Formula  Space group  System  Method  Shortest Sc···Sc pair distance d_min [Å]
Ti9Sc2Al25  C2  far pair  r²SCAN  4.844